First-principles data

Cl8K3MgRb3 [R-3m, No. 166] / r²SCAN+rVV10 / effective mass of electrons: 0.52 m0
Cu3Mo2O9 [P-1] / DFT (r2SCAN) / effective mass of electrons: 26.00 m0
C17H13ClO6 [P-1, No. 2] / r²SCAN+rVV10 / effective mass of electrons: 5.90 m0
Cl9Cr2PbRb3 [C2, No. 5] / r²SCAN+U+rVV10 / effective mass of electrons: 1.20 m0